WC predicts that MoPd in R-3m has a density of states within about 0.2 eV of the Fermi level of 1.061 states/eV per atom and a mean Fermi velocity of 5.281 10⁵ m/s.
DFT (r2SCAN) gives Cr4Al3 in I4/mmm ((001) in-plane biaxial strain of -0.8%) (remark: doubtful) a density of states within about 0.2 eV of the Fermi level of 0.215 states/eV per atom, a spin polarisation near the Fermi level of 71.84 %, a largest spin moment on one atom of 2.529 μB, an energy relative to the unstrained cell of 1.471 meV/atom and a mean in-plane stress, positive in tension of -2.239 GPa.